Calculated properties

tetragonal LaAg2Al2 (#139), (110) plane strained biaxially by +1.5%
functional: DFT-r2SCAN
volume: 21.8 Å³/atom

FeRhCoSi (F-43m), -2% uniaxial strain along [001]
functional: DFT-r2SCAN
density: 8.425 g/cm³
mean distance to the nearest neighbour: 2.506 Å
shortest distance from Si to its first shell of neighbours: 2.506 Å
longest distance from Si to its first shell of neighbours: 2.506 Å
mean transverse strain: 0.793 %